DFT (r2SCAN) run on orthorhombic YTaC₂ [Pnma, orthorhombic] finished: shortest Ta–C bond length = 2.13 Å, shortest Y–C bond length = 2.50 Å
DFT (r2SCAN) run on NaSi2N3 [Cmc21] finished: shortest Si–N bond length = 1.68 Å, shortest Na–N bond length = 2.40 Å
r²SCAN+rVV10 run on monoclinic CeY₂In₃Te₆ [C2/m, monoclinic] finished: shortest Y–Te bond length = 3.09 Å, shortest Ce–Te bond length = 3.18 Å, shortest In–Te bond length = 3.34 Å
DFT (r2SCAN) run on orthorhombic YMnC₂ [Amm2, orthorhombic] finished: shortest C–C bond length = 1.41 Å, shortest Mn–C bond length = 1.98 Å, shortest Y–C bond length = 2.61 Å
DFT (r2SCAN) run on monoclinic Cu₂SnF₈ [C2/m, monoclinic] finished: shortest Cu–F bond length = 1.85 Å, shortest Sn–F bond length = 1.97 Å
DFT (r2SCAN) run on orthorhombic Ir₃Ga [Imm2, orthorhombic] finished: shortest Ir–Ga bond length = 2.66 Å, shortest Ir–Ir bond length = 2.68 Å
DFT (r2SCAN) run on orthorhombic MgIr [Cmmm, orthorhombic] finished: shortest Ir–Ir bond length = 2.61 Å, shortest Mg–Ir bond length = 2.62 Å
r²SCAN+U run on monoclinic Bi₂FeSnO₆ [P2₁/c, monoclinic] finished: shortest Fe–O bond length = 2.07 Å, shortest Sn–O bond length = 2.07 Å, shortest Bi–O bond length = 2.23 Å
DFT (r2SCAN) run on orthorhombic Ti₅NbIn₆ [Immm, orthorhombic] finished: shortest Ti–Nb bond length = 2.95 Å, shortest In–In bond length = 2.96 Å, shortest Ti–Ti bond length = 2.98 Å
r²SCAN+U run on monoclinic Ni₂V₄O₉ [Cc, monoclinic] finished: shortest V–O bond length = 1.78 Å, shortest Ni–O bond length = 2.00 Å
r²SCAN+rVV10 run on Tl2SbSe3 [C2/m] finished: shortest Sb–Se bond length = 2.89 Å, shortest Tl–Se bond length = 2.89 Å
DFT (r2SCAN) run on LaY3B24 [Pmmm] finished: shortest B–B bond length = 1.63 Å, shortest Y–B bond length = 2.98 Å, shortest La–B bond length = 3.02 Å
r²SCAN+rVV10 run on Eu(NH3)2Br2 [C2/m] finished: shortest N–H bond length = 1.02 Å, shortest H–Br bond length = 2.59 Å, shortest Eu–N bond length = 2.63 Å
DFT (r2SCAN) run on CaMg3Al2 [C2/m] finished: shortest Al–Al bond length = 2.62 Å, shortest Mg–Al bond length = 2.81 Å, shortest Ca–Al bond length = 3.23 Å
DFT (r2SCAN) run on tetragonal Sr₂Mg₅Ga₃ [P4̄m2, tetragonal] finished: shortest Mg–Ga bond length = 2.73 Å, shortest Ga–Ga bond length = 2.74 Å, shortest Mg–Mg bond length = 3.04 Å, shortest Sr–Ga bond length = 3.36 Å
r²SCAN+rVV10 run on triclinic C₁₂H₈CdN₂O₅ [P1̄, triclinic] finished: shortest H–O bond length = 0.97 Å, shortest H–C bond length = 1.08 Å, shortest C–O bond length = 1.24 Å, shortest N–C bond length = 1.33 Å, shortest C–C bond length = 1.38 Å, shortest Cd–O bond length = 2.25 Å
r²SCAN+U run on Ba2La3Ti2Nb2O15 [P-3c1] finished: shortest Nb–O bond length = 1.87 Å, shortest Ti–O bond length = 2.00 Å, shortest La–O bond length = 2.49 Å, shortest Ba–O bond length = 2.68 Å
r²SCAN+rVV10 run on KCdGeAs2 [P-1] finished: shortest Ge–Ge bond length = 2.43 Å, shortest Ge–As bond length = 2.44 Å, shortest Cd–As bond length = 2.64 Å, shortest K–As bond length = 3.29 Å
DFT (r2SCAN) run on tetragonal Ir₂SnSi₂ [I4/mmm, tetragonal] finished: shortest Ir–Si bond length = 2.37 Å, shortest Ir–Sn bond length = 3.02 Å
DFT (r2SCAN) run on tetragonal Sr₄AgZn [P4/mmm, tetragonal] finished: shortest Sr–Zn bond length = 3.37 Å, shortest Sr–Ag bond length = 3.38 Å
DFT (r2SCAN) run on Ba3Pd4In2 [C2/m] finished: shortest Pd–In bond length = 2.71 Å, shortest Ba–Pd bond length = 3.26 Å
DFT (r2SCAN) run on cubic Ni₂Zn₃Si [Fd3̄m, cubic] finished: shortest Ni–Si bond length = 2.31 Å, shortest Ni–Zn bond length = 2.46 Å
DFT (r2SCAN) run on orthorhombic CuPdS₂ [Pmna, orthorhombic] finished: shortest Cu–S bond length = 2.29 Å, shortest Pd–S bond length = 2.33 Å
DFT (r2SCAN) run on monoclinic Cu₅Ge [C2/m, monoclinic] finished: shortest Cu–Cu bond length = 2.51 Å, shortest Cu–Ge bond length = 2.52 Å
r²SCAN+rVV10 run on monoclinic Ba₆As₂I₃Cl [C2/m, monoclinic] finished: shortest Ba–As bond length = 3.21 Å, shortest Ba–Cl bond length = 3.28 Å, shortest Ba–I bond length = 3.53 Å
DFT (r2SCAN) run on monoclinic Na₃Ag₂SbO₆ [C2/m, monoclinic] finished: shortest Sb–O bond length = 1.99 Å, shortest Ag–O bond length = 2.20 Å, shortest Na–O bond length = 2.31 Å
DFT (r2SCAN) run on orthorhombic Y₃RhPd₂In₂Sn [Amm2, orthorhombic] finished: shortest Rh–Sn bond length = 2.70 Å, shortest Rh–In bond length = 2.77 Å, shortest Pd–Sn bond length = 2.88 Å, shortest Y–Pd bond length = 3.00 Å
DFT (r2SCAN) run on tetragonal Au₃Cd₅ [I4/mcm, tetragonal] finished: shortest Au–Au bond length = 2.71 Å, shortest Cd–Cd bond length = 2.71 Å, shortest Au–Cd bond length = 2.83 Å
DFT (r2SCAN) run on monoclinic Ni₂Ir [C2/m, monoclinic] finished: shortest Ni–Ni bond length = 2.51 Å, shortest Ni–Ir bond length = 2.54 Å
DFT (r2SCAN) run on orthorhombic FrAsO₂ [Pbcm, orthorhombic] finished: shortest As–O bond length = 1.69 Å, shortest Fr–O bond length = 2.99 Å
DFT (r2SCAN) run on tetragonal Ti₂MoGe [P4/mmm, tetragonal] finished: shortest Ti–Ge bond length = 2.72 Å, shortest Ti–Mo bond length = 2.72 Å
r²SCAN+U+rVV10 run on Rb3LiCr2Br9 [P-3m1] finished: shortest Cr–Br bond length = 2.53 Å, shortest Li–Br bond length = 2.68 Å, shortest Rb–Br bond length = 3.66 Å